With optB88-vdW, we obtain for GeSiCSn (No. 156) (under biaxial strain of -1% in the (0001) plane) a cell volume per atom of 18.9 Å³/atom.